Computed values

DFT (r2SCAN) predicts that a Te atom occupying an As lattice site (Te(As)) (site 1 of 5) in ordered In0.875Al0.125As0.625Sb0.375 [No. 6] (1 in 10) (remark: doubtful) has a c of 14.66 Å.

DFT (r2SCAN) predicts that a Li atom occupying an Ag lattice site (Li(Ag)) in trigonal silver fulminate (AgNCO) [No. 148] (1 in 6) has a c of 5.540 Å, a mean dopant-site bond length (CN = 2) of 2.038 Å and a volumetric strain based on volume per atom of -2.555 %.

DFT (r2SCAN) predicts that a Ca atom occupying a Na lattice site (Ca(Na)) in NaGeP [No. 160] (1 in 16) (remark: doubtful) has a c of 16.92 Å.

DFT (r2SCAN) predicts that a P atom occupying a Si lattice site (P(Si)) (site 1 of 2) in keatite (silicon(IV) oxide) (1 in 12) (remark: doubtful) has a c of 8.779 Å and a volumetric strain based on volume per atom of -1.730 %.

r²SCAN+rVV10 predicts that a Ca atom occupying an In lattice site (Ca(In)) in Bi2Te3-type indium sesquitelluride (1 in 14) (remark: doubtful: the cells may differ in a second way, such as a distortion that only some of them made, so their differences needn't come from the stated change) has a c of 30.12 Å and a volumetric strain based on volume per atom of 3.823 %.